First-principles data

## C₅H₅NO₃ (space group Pnma), at a pressure of 1 GPa
rVV10 results
remark: without LO-TO splitting
highest-frequency Γ mode without LO–TO splitting: 3138 1/cm